{"formula": "Ta5N6", "sg": "P63/mcm, #193", "case": "interstitial Li (Li_i)", "xc": "r2SCAN", "Bader charge of Li [e]": 0.89, "magnetic moment of Li [μB]": 0, "relaxation volume [Å³]": 1.6, "shortest Li-N distance [Å]": 2.15}
{"formula": "W (tungsten)", "sg": "Pm-3n, #223", "case": "Li diffusing by the vacancy mechanism, replacing tungsten, with a tungsten-site vacancy as its partner", "xc": "r2SCAN", "Bader charge of Li (in the lowest state) [e]": 0.84, "magnetic moment of Li (in the lowest state) [μB]": 0, "relaxation volume (in the lowest state) [Å³]": -7.4, "shortest Li-W distance (in the lowest state) [Å]": 2.69}